HSE predicts that Co4GaAl2Sn (Pmmm) has a density of states within about 0.4 eV of the Fermi level of 0.330 states/eV per atom, a spin polarisation near the Fermi level of -17.52 % and a largest spin moment on one atom of 1.155 μB.
GGA-PBEsol predicts that Ti6Al3C2N (Cm) (-2.4% biaxial strain in the (010) plane) has a density of states within about 0.4 eV of the Fermi level of 0.432 states/eV per atom, an energy relative to the unstrained cell of 16.78 meV/atom and a mean in-plane stress, positive in tension of -8.770 GPa.
GGA-PBEsol predicts that tetragonal AlNi<sub>3</sub>Pt<sub>4</sub> (No. 139) has a density of states within about 0.4 eV of the Fermi level of 1.193 states/eV per atom, a spin polarisation near the Fermi level of -23.17 %, a shear modulus (Hill average) of 99.65 GPa, a Young's modulus (Hill average) of 262.7 GPa, a highest zone-centre vibration of the computed cell of 310.5 cm⁻¹ and a largest spin moment on one atom of 0.572 μB.
SOGGA predicts that hexagonal Cd<sub>2</sub>MnO<sub>3</sub> (No. 186) (remark: not the ground state) has a density of states within about 0.4 eV of the Fermi level of 0.149 states/eV per atom, a spin polarisation near the Fermi level of 65.44 % and a largest spin moment on one atom of 4.214 μB.
optB88-vdW predicts that monoclinic WAlS<sub>4</sub> (No. 12) has a density of states within about 0.4 eV of the Fermi level of 0.181 states/eV per atom.
optB88-vdW predicts that TaNb2Hg6In3 (Cmmm) (on the lattice of TaNb2Au6In3) has a density of states within about 0.4 eV of the Fermi level of 0.631 states/eV per atom.
GGA-PBEsol predicts that tetragonal Ba<sub>6</sub>InGaO<sub>10</sub> (No. 121) (ε<sub>biax</sub> = +3% in the (001) plane) has a density of states within about 0.4 eV of the Fermi level of 1.095 states/eV per atom, an energy relative to the unstrained cell of 9.490 meV/atom and a mean in-plane stress, positive in tension of 2.699 GPa.
TASK gives rhombohedral Ga<sub>2</sub>Al<sub>5</sub>P<sub>4</sub>Bi<sub>3</sub> (No. 160) a density of states within about 0.4 eV of the Fermi level of 0.031 states/eV per atom.
r²SCAN predicts that C14 Be2V (P63/mmc) has a density of states within about 0.4 eV of the Fermi level of 0.740 states/eV per atom.
HSE predicts that orthorhombic La<sub>2</sub>Co<sub>4</sub>B<sub>2</sub>SiGe (No. 38) has a density of states within about 0.4 eV of the Fermi level of 0.357 states/eV per atom and an energy of mixing from LaCo2BGe and LaCo2BSi in the I4mm structure of 1.414 meV/atom.
HSE gives cubic Mn<sub>3</sub>GaC (No. 221) a density of states within about 0.4 eV of the Fermi level of 0.176 states/eV per atom, a spin polarisation near the Fermi level of 31.34 % and a largest spin moment on one atom of 3.866 μB. Measurements on Mn3GaC (Pm-3m) find an ordered moment of 1.8 μB (cubic perovskite type, for Mn, 4.2 K, antiferromagnetic state, neutron diffraction).
r²SCAN gives Ba3SrCu4Sb4 (C2/m) a density of states within about 0.4 eV of the Fermi level of 0.169 states/eV per atom, a highest zone-centre vibration of the computed cell of 170.7 cm⁻¹ and an energy of mixing from BaCuSb and SrCuSb in the P63/mmc structure of 4.855 meV/atom.
r²SCAN predicts that monoclinic Bi<sub>2</sub>Pd (No. 12) has a density of states within about 0.4 eV of the Fermi level of 0.420 states/eV per atom.
LDA predicts that monoclinic TaAsO (No. 14) has a density of states within about 0.4 eV of the Fermi level of 0.424 states/eV per atom.
HSE gives cubic Si<sub>4</sub>GeC<sub>3</sub> (No. 215) a density of states within about 0.4 eV of the Fermi level of 0.099 states/eV per atom.
GGA-PBEsol predicts that TaN (Cmcm) has a density of states within about 0.4 eV of the Fermi level of 0.254 states/eV per atom.